DFT results

Ti2Ta2Nb2C3 (C2/m), +0.75% biaxial strain in the (001) plane | LAK | density of states within about 0.2 eV of the Fermi energy: 0.437 states/eV per atom
AlCuAg<sub>2</sub>Se<sub>4</sub> (I-4), +2.4% strain applied along the [001] axis | r2SCAN meta-GGA | volume: 23.8 A^3/atom
Al<sub>2</sub>CaS<sub>4</sub> (I422), uniaxial [100] strain of +1.6%, laterally clamped | TASK | electron effective mass m*: 0.57 m₀
MoYN<sub>3</sub> (Ama2) | DFT (PBEsol) (remark: doubtful: two programs disagree under PBEsol) | R(589 nm): 33.68 % | Im(ñ) at 589 nm: 0.713
chalcopyrite-type ZnSiP<sub>2</sub> | HSE06 hybrid DFT | volume: 19.1 A^3/atom
Ni<sub>2</sub>Pt<sub>2</sub>CoFe<sub>3</sub> (Pmmm) | DFT (PBEsol) | volume: 12.0 A^3/atom
Li8Ge (I4/mmm) | WC | density of states within about 0.2 eV of the Fermi energy: 0.325 states/eV per atom
NaInHfF6 (P312), +3% biaxial strain in the (10-10) plane | AK13 (remark: doubtful) | electron effective mass m*: 2.43 m₀
NbHf<sub>2</sub>AlO<sub>8</sub> (I-4m2), biaxial ε<sub>∥</sub> = -0.8%, (001) plane | DD-RSH-CAM | strong-absorption onset (α = 10 μm⁻¹): 6.704 eV | R(589 nm): 10.30 % | RI at 589 nm: 1.945 | Im(ñ) at 589 nm: 0.000 | RI at 193 nm: 2.396 | Im(ñ) at 193 nm: 0.084
PbCs<sub>2</sub>Cl<sub>4</sub> (C2/m) | DFT (PBEsol) | volume: 34.0 A^3/atom
Sn<sub>2</sub>Te<sub>3</sub> (R-3m) | TM | density of states within about 0.2 eV of the Fermi energy: 0.385 states/eV per atom
RuCaO<sub>4</sub> (I4<sub>1</sub>/amd) | HSE06 hybrid DFT | calculated bandgap: 2.45 eV
Cd4HfSiO8 (P2/m) | HSE06@PBE | calculated bandgap: 2.69 eV
Ru2CoNiAl4 (P4mm) | r2SCAN meta-GGA | density of states within about 0.2 eV of the Fermi energy: 0.522 states/eV per atom | G<sub>H</sub>: 117.8 GPa | Young's modulus (Voigt–Reuss–Hill average): 295.4 GPa | C11: 319.8 GPa | C12: 139.3 GPa | C13: 132.4 GPa
CoNiW2P4 (P-3m1) | LAK | density of states within about 0.2 eV of the Fermi energy: 0.303 states/eV per atom
Ni<sub>2</sub>MnZr (Pmmm) | SevenNet-l3i5 (machine-learned potential) (remark: not the ground state) | Debye temperature from elastic constants: 355.7 K